According to r²SCAN, Lu5Pb3 in P63/mcm has an incompressibility of 69 GPa.
At the r²SCAN level, wurtzite boron monophosphide shows an incompressibility of 170 GPa. In experiments on BP (zincblende, F-43m), the bulk modulus is 170 GPa.
At the r²SCAN level, tetragonal KRh2Ge2 in No. 139 shows an incompressibility of 40 GPa.
According to r²SCAN+rVV10, monoclinic PbDy2Te4 in No. 10 has an incompressibility of 38 GPa.
At the r²SCAN+rVV10 level, rhombohedral Ba2BN2Br in No. 166 shows an incompressibility of 44 GPa.
According to r²SCAN+U, triclinic NbWO5 in No. 2 has an incompressibility of 116 GPa.
According to r²SCAN+U, SrTi2Nb2O6 in P4/mmm has an incompressibility of 195 GPa.
According to r²SCAN+rVV10, tetragonal Ce4AsS3 in No. 139 has an incompressibility of 75 GPa.
At the r²SCAN level, V2AlN in P63/mmc shows an incompressibility of 171 GPa.
According to r²SCAN, Li2Sr2Nb3O10 in I4/mmm has an incompressibility of 123 GPa.
At the r²SCAN level, tetragonal ZnGa2GeN4 in No. 121 shows an incompressibility of 193 GPa.
At the r²SCAN+rVV10 level, orthorhombic Ga2VO4 in No. 74 shows an incompressibility of 203 GPa.
According to r²SCAN, rhombohedral SrSc2O in No. 166 has an incompressibility of 55 GPa.
At the r²SCAN+rVV10 level, orthorhombic CsMoO2F3 in No. 74 shows an incompressibility of 28 GPa.
At the r²SCAN level, delafossite CuNbN2 shows an incompressibility of 211 GPa.
At the r²SCAN+rVV10 level, monoclinic N2S3O in No. 9 shows an incompressibility of 12 GPa.
According to r²SCAN+rVV10, orthorhombic MgZn2S3 in No. 36 has an incompressibility of 73 GPa.
According to r²SCAN, orthorhombic Er4PSe3 in No. 65 has an incompressibility of 88 GPa.
According to r²SCAN, rhombohedral V3Mo3Ge2 in No. 155 has an incompressibility of 229 GPa.
At the r²SCAN+rVV10 level, cubic Sc2OsAu in No. 225 shows an incompressibility of 153 GPa.
According to r²SCAN, tetragonal KGdSe4 in No. 125 has an incompressibility of 37 GPa.
According to r²SCAN, monoclinic Ti16CoSi31 in No. 5 has an incompressibility of 147 GPa.
According to r²SCAN, rhombohedral In15SnO24 in No. 148 has an incompressibility of 166 GPa.
At the r²SCAN level, monoclinic Ta2Mo2C3 in No. 12 shows an incompressibility of 247 GPa.